{"formula": "orthorhombic Au1 P1 S1", "sg": "No. 62", "xc": "DFT-r2SCAN", "average surface energy of the equilibrium crystal shape [J/m2]": 0.18, "dominant facet family's share of the equilibrium crystal shape (ECS) area [%]": 67, "equilibrium crystal shape (ECS) flatness": 3.88, "elongation of the Wulff shape": 2.31, "ECS sphericity": 0.57, "formation energy at a particle size of 5 nm [eV atom⁻¹]": -0.142}
{"formula": "triclinic Ac1 Bi1 Cr15 O64 Sr15", "sg": "No. 1", "xc": "DFT-r2SCAN", "ΔEf [eV atom⁻¹]": -2.5}
{"formula": "rhombohedral Bi6 O12 U1", "sg": "No. 148", "xc": "DFT-r2SCAN", "ΔEf [eV atom⁻¹]": -1.7}
{"formula": "orthorhombic As1 Ca1 O6 Ta1(210) surface", "sg": "No. 33", "xc": "DFT-r2SCAN", "surface energy [J/m2]": 1.0}
{"formula": "monoclinic Ba2 Mg4 Mn2 Pd4 Rh3", "sg": "No. 8", "xc": "r2SCAN+rVV10", "maximum local magnetic moment [Bohr magnetons]": 3.97, "net magnetization [T]": 0.00, "absolute spin polarisation at the Fermi level [%]": 0.00, "ferromagnetic stabilization energy relative to the lowest competing magnetic order [meV per magnetic atom]": -33}
{"formula": "BaNb2O4", "sg": "Pbcm", "xc": "HSE06 with spin-orbit coupling", "theoretical bandgap energy [eV]": 1.5}
{"formula": "rhombohedral B1 N1 O1 Ra1(11-20) surface", "sg": "No. 167", "xc": "r2SCAN+rVV10", "remark": "about 2.1 eV more on a face of like energy; the crystal distorts in a learned potential", "depth of the valence band maximum below the vacuum level in semilocal DFT [eV]": 1.64, "semi-local DFT electron affinity (EA) [eV]": -1.03}
{"formula": "orthorhombic Cd30 In1 Ru1 Se8 Te24", "sg": "No. 35", "xc": "r2SCAN+rVV10", "average volume per atom [Å³/atom]": 33}
{"formula": "cubic Ba1 Hf1 Na1 O6 Sb1(311) surface", "sg": "No. 216", "xc": "DFT-r2SCAN", "surface energy [J/m2]": 1.5}
{"formula": "orthorhombic Ag1 Cs2 Se4 V1", "sg": "No. 70", "xc": "DFT-HSE06", "theoretical smallest direct band-gap energy Eg,dir [eV]": 2.23, "theoretical band gap including spin-orbit coupling [eV]": 1.99}
{"formula": "tetragonal Mn1 N4", "sg": "No. 141", "xc": "DFT-r2SCAN", "average volume per atom [Å³/atom]": 14}
{"formula": "tetragonal Cu1 K2 Sb1 Se4(101) surface", "sg": "No. 82", "xc": "DFT-r2SCAN", "surface energy [J/m2]": 0.2}
{"formula": "orthorhombic Ba1 O6 Te1 Ti1", "sg": "No. 62", "xc": "DFT-r2SCAN", "theoretical bandgap energy [eV]": 2.3}
{"formula": "hexagonal N16 W1 Zr15", "sg": "No. 187", "xc": "DFT-r2SCAN", "magnetic moment [μ_B/atom]": 0.0}
{"formula": "monoclinic As2 Ga1 Li1 S2 Sr3", "sg": "No. 10", "xc": "DFT-HSE06", "theoretical smallest direct band-gap energy Eg,dir [eV]": 1.20, "theoretical band gap including spin-orbit coupling [eV]": 1.15}
{"formula": "orthorhombic Ca1 Ni1 O3", "sg": "No. 62", "xc": "r2SCAN, with faces that a learned potential relaxed and DFT didn't", "energy of formation of a 5 nm nanocrystal based on surface slabs optimised with an ML potential instead of DFT [eV atom⁻¹]": -1.816}
{"formula": "triclinic In17 Mo2 O36 Ru1 W1", "sg": "No. 1", "xc": "DFT-r2SCAN", "average volume per atom [Å³/atom]": 12}
{"formula": "Hf4Ga3", "sg": "I-43d", "xc": "DFT-r2SCAN", "ΔEf [eV atom⁻¹]": -0.4}
{"formula": "cubic Na8 Sb4 Ti1", "sg": "No. 227", "xc": "r2SCANh", "magnetic moment [μ_B/atom]": 0.0}
{"formula": "tetragonal C1 Hf1 N2 O2 Sr2 Y2", "sg": "No. 139", "xc": "DFT-r2SCAN", "modulus of rigidity [GPa]": 94, "tensile modulus [GPa]": 228}
{"formula": "K2TeSe2", "sg": "Cmc21", "xc": "DFT-HSE06", "theoretical bandgap energy [eV]": 1.3}
{"formula": "BaSrC3", "sg": "Cm", "case": "temperature: 300, carriers: electrons, doping: 19", "xc": "DFT-r2SCAN", "best-to-worst-axis S²σ ratio at 300 K from AMSET, at the electron concentration that maximizes the best-axis S²σ": 3.5, "ZT at optimal n-type doping (T = 300 K, assumed κL)": 0.17, "electron deformation potential [eV]": 2.9, "AMSET input high-frequency relative permittivity": 7.4}
{"formula": "AgW2Se2S2I", "sg": "Pc", "xc": "G0W0 from r2SCAN (with r2SCAN's spin-orbit coupling added)", "theoretical lowest direct G₀W₀ quasiparticle gap including SOC [eV]": 1.03, "theoretical difference between the direct and fundamental band gaps (G0W0+SOC) [eV]": 0.00}
{"formula": "trigonal Cu1 Li24 P4 Zn7(0001) surface", "sg": "No. 156", "xc": "DFT-r2SCAN", "Ead (intact N₂, r2SCAN) [eV]": -0.99}
{"formula": "CuZn4S4Br", "sg": "P213", "xc": "DFT-r2SCAN", "B0 [GPa]": 67}
{"formula": "cubic Co3 Nb4 Ni1 Sn4(100) surface", "sg": "No. 215", "case": "nonmagnetic calculation", "xc": "DFT-r2SCAN", "surface energy [J/m2]": 2.1}
{"formula": "monoclinic Pt6 Sn5", "sg": "No. 15", "xc": "DFT-r2SCAN", "magnetic moment [μ_B/atom]": 0.0}
{"formula": "triclinic O2 Pb1", "sg": "No. 2", "xc": "DFT-r2SCAN", "B0 [GPa]": 39, "experimental value": "O2 Pb1 (III): bulk modulus 223 GPa"}
{"formula": "Ag14Hg6TcSi7O28", "sg": "C2", "xc": "DFT-r2SCAN", "average volume per atom [Å³/atom]": 14}
{"formula": "monoclinic Cr1 Mn1 Si2", "sg": "No. 4", "xc": "BEEF-vdW", "ΔEf [eV atom⁻¹]": -0.4}
{"formula": "half-Heusler FeTiTe", "xc": "r2SCAN+rVV10", "modulus of rigidity [GPa]": 85, "tensile modulus [GPa]": 217}
{"formula": "tetragonal C2 Sm2 W1", "sg": "No. 136", "xc": "DFT-r2SCAN", "ΔEf [eV atom⁻¹]": -0.4}